Calculated properties

Q: What does r2SCAN+rVV10 give for a free-standing (001) slab of tetragonal (P42/nmc) Hf0.5Zr0.5O2 with 6 cation layers (indexed on a 3.6 × 3.6 × 5.2 Å cell, Hf and Zr in alternate planes, with 2 × (O added as a peroxide) on each face per 26 Å² cell) (remark: not checked against measurements)?
A: The tensile surface stress along the 5.06 Å in-plane lattice vector (compression negative) is -0.98 N/m, the τ⊥ (surface stress normal to the 5.06 Å cell edge, tension positive) is -0.79 N/m and the absolute shear surface stress along the 5.06 Å lattice vector is 2.91 N/m.